Calculated properties

[PET-OMat-S+D3(BJ) (machine-learned potential)] ordered Mg₀.₂₅Hg₀.₅Zn₀.₂₅Te [P3m1], at the lattice parameters of CdHg₂ZnTe₄ (remark: without LO-TO splitting): highest zone-center phonon frequency = 262 cm-1
[DFT-HSE06] ordered Hg₀.₇₅Zn₀.₂₅S₀.₅Te₀.₅ [Pmm2], (001)-plane biaxial strain: -1.2%: computed smallest direct gap = 0.168 eV
[DFT-PBEsol] ZrTa₂W [P4/mmm]: resistivity times mean free path, ρλ (mean over directions) = 6.173 10⁻¹⁶ Ω m², resistivity times mean free path, ρλ (in the basal plane) = 5.125 10⁻¹⁶ Ω m², resistivity times mean free path, ρλ (along c) = 10.44 10⁻¹⁶ Ω m², Poisson's ratio (Hill average) = 0.409, longitudinal speed of sound in a polycrystal = 3.882 km/s, transverse speed of sound in a polycrystal = 1.522 km/s
[DFT-r2SCAN] TiCu₂Ir [Pmm2]: electron-phonon coupling constant λ = 0.424, electrons' mean free path at 300 K = 6.173 nm
[r2SCAN+rVV10] SnZn₄Se₅ [I-4m2] (remark: doubtful): mean electron effective mass = 0.51 m_e
[r2SCAN+D3(BJ)-ATM] Cu₃AsS₂Se₂ [C2]: formation energy = -0.3 eV/atom
[DFT-r2SCAN] YTa₂Ge₂ [I4/mmm]: formation energy = -0.6 eV/atom
[DFT-r2SCAN] Sr₂Fe₂OSe₂F₂ [I4/mmm]: lowest optical phonon at the zone centre (negative if imaginary) = 72.46 cm⁻¹